DFT results

When hydrogen interstitial defect in a-In-Mg-O, In/Mg = 5/1 is calculated with HISS (remark: a learned potential made the glass; not checked against measurements), the sample-to-sample standard deviation of the transition level ε(+1/-1) between the lowest-energy sites of the respective charge states, with only the hydride counted at q = -1 is 0.09 eV.
When interstitial H in amorphous In-W oxide (In:W = 14:1) is calculated with DD-PBE0 (remark: a learned potential made the glass; not checked against measurements; single trapped electrons weren't searched, and may be lower in hybrids; some of its traps are shallow in r2SCAN, and may ionise in a larger cell), the standard deviation across samples of the thermodynamic (+1/-1) transition level, each charge state at its most stable site is 0.16 eV.